Simulation summary

Nb<sub>2</sub>C, (10-10)-oriented slab, about 11 Å thick, with W for the outermost Nb
functional: LDA
DOS within ~0.2 eV of E<sub>F</sub>: 0.624 states/eV per atom

WMo<sub>2</sub>(001) surface (space group Fmmm), 20.0 Å film
functional: GGA-PBEsol
DOS within ~0.2 eV of E<sub>F</sub>: 0.718 states/eV per atom

AlCu, (11-20) film, about 10 Å thick
functional: GGA-PBEsol
DOS within ~0.2 eV of E<sub>F</sub>: 0.292 states/eV per atom

MnFe<sub>5</sub>(100) surface (space group C2/m), 3.4 Å film
functional: WC
DOS within ~0.2 eV of E<sub>F</sub>: 1.406 states/eV per atom
spin polarization P close to the Fermi level: -0.28 %
maximum site-projected spin moment: 2.572 μB